Calculated properties

- one He atom on free-standing monolayer 1H-WS2 with one S vacancy in the upper face, in its physisorption well on the upper side: r2SCAN+rVV10 net spin moment 0.00 μB
- a Ga dangling bond (backed by two As and one O) with added OH near the interface of Al2O3 on cation-terminated In0.5Ga0.5As(001), 0.4 Å into the In0.5Ga0.5As from interface 1, the upper cation-terminated (001) face of In0.5Ga0.5As against Al2O3: HSE06 hybrid DFT (remark: one site in one model) net spin moment (charge state 0) 0.00 μB
- Si₂O≡Si• centre near the interface of SiO2 on Si0.75Ge0.25(001) pseudomorphically strained to Si, z = 0.8 Å into Si0.75Ge0.25, with z = 0 at interface 2: HSE06 hybrid DFT (remark: one site in one model) net spin moment (charge state +1) 0.00 μB, length of the Si atom's shortest bond, to O (charge state +1) 1.59 Å, intrinsic atomic orbital (IAO) charge of the Si atom (charge state +1) 0.89 e
- a Si vacancy near the interface of SiO2 on 4H-SiC(11-20), 2.2 Å into the 4H-SiC from interface 2, at a site bonded to 4 C: HSE06 hybrid DFT (remark: one site in one model; the defect moves or rebonds away from this site) net spin moment (charge state 0) 0.00 μB, shortest distance across the vacancy, C-C (charge state 0) 1.60 Å